At the PBEsol level, the PdCu₂Sn₄ (101̄1) surface in R3̄m (3.7 Å thick film) shows a density of electronic states g(E) within roughly 0.2 eV on either side of the Fermi level of 0.426 states/eV per atom.
According to r2SCAN+D3(BJ), the ScHfIrCu (110) surface in F4̄3m (6.8 Å thick film) has a density of electronic states g(E) within roughly 0.2 eV on either side of the Fermi level of 0.593 states/eV per atom.
According to PBEsol, the ZrNbGa (100) surface in I4/mmm (5.7 Å thick film) has a density of electronic states g(E) within roughly 0.2 eV on either side of the Fermi level of 1.271 states/eV per atom.
At the PBEsol level, CoGa₂Al₆ in Immm shows a density of electronic states g(E) within roughly 0.2 eV on either side of the Fermi level of 0.263 states/eV per atom.
According to PBEsol+SOC, the Ba₄Au₃ (101̄1) surface in R3̄m (9.4 Å thick film) has a density of electronic states g(E) within roughly 0.2 eV on either side of the Fermi level of 0.987 states/eV per atom.
At the PBEsol level, Mn₃Fe₂Co₂ in R3̄m shows a density of electronic states g(E) within roughly 0.2 eV on either side of the Fermi level of 1.564 states/eV per atom.
At the PBEsol+SOC level, the UAu₂Al₂ (110) surface in Cmme (4.3 Å thick film) (remark: not the ground state) shows a density of electronic states g(E) within roughly 0.2 eV on either side of the Fermi level of 1.729 states/eV per atom, a maximum local spin moment of 2.199 μB and a maximum absolute m_orb over all atomic sites of 3.391 μB.
According to TASK, the Fe₂Co₂Al (0001) surface in R3̄m (4.1 Å thick film) has a density of electronic states g(E) within roughly 0.2 eV on either side of the Fermi level of 0.753 states/eV per atom, a spin polarization near E_F of -46.21 % and a maximum local spin moment of 3.195 μB.